Compound, Space group, System, Theory, Remark, E_f [eV]
monoclinic Zn8IrMg3, No. 8, "neutral Mg vacancy (next to 1 Ir, 3 Mg and 12 Zn), 36-atom supercell, elemental reference states", BLYP, doubtful: it includes the strain energy of another functional's geometry, 1.08
tetragonal Al2MnFe, No. 123, "neutral Fe on the Mn site, 32-atom supercell, elemental reference states", PBEsol, "doubtful: the cells may be in different spin or electronic states, so their differences needn't come from the stated change", -0.13
tetragonal ZnCo2V2, No. 127, "neutral Co vacancy, 30-atom supercell, elemental reference states", HSE06, doubtful: it includes the strain energy of another functional's geometry, 0.97
Ca4La, R-3m, "neutral Ca vacancy (next to 12 Ca), 35-atom cell, Ca-rich", PET-OMat-S (machine-learned potential), -, 0.92
NaIrS2, R-3m, "neutral Na-on-Ir antisite, 28-atom cell, from the pure elements", LAK, doubtful: it includes the strain energy of another functional's geometry, -0.05
HfTaS2Se2, P3m1, "neutral Se vacancy (next to 3 Hf), 24-atom cell, from the pure elements", r²SCAN+D3(BJ), -, 3.81
hexagonal Sn5AlMn6Zr, No. 187, "neutral Al on the Sn site (site 3 of 4), 39-atom supercell, elemental reference states", PET-OMat-S (machine-learned potential), -, -0.21
orthorhombic Ti2PbO5, No. 59, "neutral Pb vacancy, 32-atom supercell, elemental reference states", PBEsol, -, 4.00
hexagonal Al3RuTa2, No. 194, "neutral Ta on the Ru site, 36-atom supercell, elemental reference states", MACE-MPA-0 (machine-learned potential), -, 1.82
Chevrel-phase AgMo6Se8, -, "neutral Se vacancy (next to 1 Ag and 3 Mo), 30-atom supercell, elemental reference states", PET-MAD-S 1.6 (machine-learned potential), -, 1.80
monoclinic Sn2Ge3C, No. 8, "neutral Ge vacancy (next to 1 C), 30-atom supercell, elemental reference states", r²SCAN+rVV10, doubtful: it includes the strain energy of another functional's geometry, 0.72
CaLa2Ag6, P6/mmm, "neutral Ag vacancy, 27-atom cell, from the pure elements", r²SCAN+SOC, -, 0.89
trigonal Sn3CuAu2, No. 149, "neutral Cu vacancy, 36-atom supercell, elemental reference states", SCAN+rVV10, doubtful: it includes the strain energy of another functional's geometry, 0.24
rhombohedral GeSi7, No. 160, "neutral Si vacancy (site 7 of 14), Ge-rich case, periodic cell with 48 atoms", r²SCAN+SOC, doubtful: it includes the strain energy of another functional's geometry, 3.17
TiNbGe, P-62m, "neutral Nb vacancy, 27-atom cell, from the pure elements", MACE-MPA-0 (machine-learned potential), -, 2.76
tetragonal InSbTe2, No. 123, "neutral Sb on the In site, 32-atom supercell, elemental reference states", optB88-vdW, doubtful: it includes the strain energy of another functional's geometry, 0.73
rhombohedral Al4Pt2Co, No. 166, "neutral Al on the Pt site, 28-atom supercell, elemental reference states", r2SCAN, -, 3.63
Zn7S5Te2, Cm, "neutral Zn vacancy (site 3 of 7), 28-atom cell, from the pure elements", PET-OMat-S (machine-learned potential), -, 2.67
tetragonal Zn3CuRh4, No. 139, "neutral Zn vacancy (site 2 of 2), 32-atom supercell, elemental reference states", rev-vdW-DF2, doubtful: it includes the strain energy of another functional's geometry, 2.64
Ga2Al2P3Sb, Amm2, "neutral Ga vacancy (next to 2 P and 2 Sb), 32-atom cell, from the pure elements", r2SCAN, -, 2.34
tetragonal CuRh2Zr, No. 123, "neutral Zr vacancy, 32-atom supercell, elemental reference states", PET-OMat-S (machine-learned potential), -, 4.89
monoclinic Ti11Sb5, No. 5, "neutral interstitial N atom, Sb-rich case, periodic cell with 32 atoms", r²SCAN+SOC, doubtful: it includes the strain energy of another functional's geometry, -2.19
trigonal Sn5S6Se4, No. 164, "neutral Se vacancy (site 2 of 2), 45-atom supercell, elemental reference states", PBEsol+D3(BJ), doubtful: it includes the strain energy of another functional's geometry, 1.51
trigonal Mo7V2, No. 164, "neutral vanadium vacancy, Mo-rich case, periodic cell with 36 atoms", r²SCAN+rVV10+SOC, doubtful: it includes the strain energy of another functional's geometry, 3.67